1. Al₂NY₆ in #225, neutral hydrogen interstitial defect (Hᵢ), 36-site supercell, all Δμ = 0 relative to the elemental phases: HSE06 (remark: doubtful: it includes the strain energy of another functional's geometry) energy of formation -0.75 eV
2. LiFeTi2O6 in R3, neutral O vacancy (site 2 of 2), 40-atom cell: DD-r²SCANH (remark: not the ground state; doubtful) theoretical widest band gap in the vicinity of the Fermi level 0.937 eV
3. AgCdGaTe₃(010) surface in #8, 4.4-Å-thick slab: rMS-RPBEl (remark: doubtful: it includes the strain energy of another functional's geometry) surface energy σ 0.10 J m-2
4. Al₃Pd₂PtZr₃(101̄0) surface in #189, 6.0-Å-thick slab: PBEsol average DOS within approximately ±0.2 eV of the Fermi level 0.800 states/eV per atom
5. Ge₃Zr₅ in #193, zirconium-site manganese (Mn_Zr) (8-fold site), 1/20 substitution: HSE06 average DOS within approximately ±0.4 eV of the Fermi level 0.391 states/eV per atom, spin polarisation in the vicinity of the Fermi level -0.24 %, total spin moment ms of the cell 3.818 μ_B, largest local spin magnetic moment μ_spin 4.249 μ_B
6. Pd₄Sb₄Zr₃ in #121: r2SCAN cell length a 6.346 angstrom, c-axis lattice parameter 12.52 angstrom
7. inverse Heusler CoGaMn₂(110) surface, 8.0-Å-thick slab: HSE06 (remark: doubtful) work function φ 4.55 eV
8. NbTi2C3 in P-3m1, (10-10) surface, 13.3 Å film: HSE06 theoretical electronic band gap 0.00 eV
9. O₆Ti₃Y in #146: PBEsol+DMFT theoretical electronic band gap 0.00 eV
10. PtPS in P213: PBEsol polycrystalline Poisson's ratio ν (Hill average) 0.363, longitudinal wave speed cL in a polycrystal 4.907 km/s, S-wave velocity of the polycrystalline material 2.274 km/s, Debye temperature (elastic) 301.4 K
11. S₃SeW₂ in #156: HSE03 theoretical widest band gap in the vicinity of the Fermi level 1.240 eV, theoretical HOMO-LUMO gap 1.240 eV
12. N₄Nb₂VZr in #25, niobium-site tungsten (W_Nb) (site 1 of 2), 1/8 substitution: PBEsol+DMFT maximum dynamically screened moment of a d shell in the paramagnetic state 0.269 μ_B, maximum equal-time d-shell moment 1.731 μ_B
13. FeHf₂Mn₃ in #166: PBEsol average DOS within approximately ±0.4 eV of the Fermi level 1.112 states/eV per atom, spin polarisation in the vicinity of the Fermi level 11.54 %, largest local spin magnetic moment μ_spin 1.511 μ_B
14. L21 Fe₂SiTi: HISS+SOC atomic volume 11.0 A^3/atom
15. Co₂GaGe(110) surface in #225, 4.0-Å-thick slab: SevenNet-0 (machine-learned potential) surface energy σ 1.09 J m-2
16. FeZn₄Zr in #216, neutral zirconium vacancy (V_Zr), calculated in a cell of 24 atoms: r2SCAN mean outward relaxation of the nearest neighbours around the defect -0.027 angstrom, maximum host-atom displacement 0.041 angstrom